Calculated properties

Within GGA-PBEsol, Cd3Zn4S4Se3 in R3m is found to have a volume of 22.9 Å³ per atom.
Ca1 Fe1 H3 in No. 221 was studied in GGA-PBE, where its lowest optical phonon at the zone centre (negative if imaginary) equals 239.1 cm⁻¹.
Within HSE06@PBE, ordered LiCl0.75Br0.25 in No. 65 (-2% [100] uniaxial strain) is found to have a computed smallest direct gap of 6.680 eV.
Cu1 Ru1 in No. 187 was studied in GGA-PBEsol, where its volume equals 12.7 Å³ per atom.
1T-HfS2 in P-3m1 (+2% uniaxial strain along [1-100], other dimensions held) was studied in DFT-LDA, where its computed smallest direct gap equals 1.563 eV.
Within PET-OMAD-S (machine-learned potential), Y3Sc2In3N8 in Cm (+3% biaxial strain in the (010) plane, other dimensions held) is found to have an energy relative to the unstrained cell of 27.18 meV/atom and a mean in-plane stress, positive in tension of 10.66 GPa.
Within GGA-PBE, a 2D form of ordered In0.375Ga0.625Se (strained -1% along both in-plane axes) is found to have a mean electron effective mass of 0.16 electron masses.
Within GGA-PBE, Al2 As1 Ga1 P2 in No. 44 (remark: doubtful: it includes the strain energy of another functional's geometry) is found to have a formation energy of -0.51 eV per atom.
Co2 Ni1 Si6 in No. 63 was studied in GGA-PBE, where its computed band gap equals 0.00 eV.
Within MACE-MPA-0 (machine-learned potential), Be1 Cr1 N2 in No. 194 (remark: without LO-TO splitting) is found to have a highest zone-center phonon frequency of 716 cm⁻¹.
Within GGA-PBE, Cd3 Mg1 S3 Se1 in No. 156 is found to have a density of 4.241 g/cm³, a mean distance to the nearest neighbour of 2.546 Å, a lattice constant a of 4.213 Å, a lattice constant c of 13.67 Å and a mean distance from the Mg site to its 4 nearest neighbours of 2.550 Å.
SnO2 in P6222 was studied in DFT-LDA, where its computed band gap equals 1.85 eV. As measured, SnO2 (phase not stated) has a band gap of 3.5 eV (before swift heavy ion irradiation).